First-principles data

| compound | space group | theory | remark | electron effective mass [m₀] | experiment |
|---|---|---|---|---|---|
| AsSb3Se3Te3 | Pm, monoclinic | BEEF-vdW | - | 0.16 | - |
| NaCuHgHfSSe3 | P1, triclinic | TASK | doubtful | 0.61 | - |
| SnSi5C6 | P1, triclinic | DFT (LDA) | doubtful: the gap is so narrow that the bands may be inverted | 0.30 | - |
| Ga8P3As4Sb | Pm | DFT-r2SCAN | - | 0.08 | - |
| RbKAuAs | Ama2 | OFR2 | - | 0.34 | - |
| rock-salt BaTe | Fm-3m | BLYP | - | 0.37 | - |
| Cd5SeTe4 | R3m, rhombohedral | DFT-r2SCAN | - | 0.10 | - |
| Sr2AuP | R-3m, rhombohedral | DFT-r2SCAN | - | 0.27 | - |
| RbK2YI6 | R-3, rhombohedral | rMS-RPBEl | doubtful | 3.71 | - |
| SrSF6 | C2/m, monoclinic | DFT-HSE06 | - | 1.23 | - |
| Zn2Sn2AsSb3 | C2, monoclinic | DFT-HSE06 | - | 0.03 | - |
| Ag2SrI4 | C2/m, monoclinic | DFT-r2SCAN | - | 0.30 | - |
| Mg2Cd2Zn2SeS5 | P1, triclinic | r2SCAN+D3(BJ) | - | 0.21 | - |
| copper thiogallate | R-3m, rhombohedral | DFT-PBEsol | - | 0.30 | CuGaS2 (I-42d): electron mass = 0.13 m_e (phase-shift-difference) |
| RbNa2As | Fm-3m | DFT-r2SCAN | - | 0.12 | - |
| Sn3N4 | R-3m | DFT-HSE06 | - | 0.13 | - |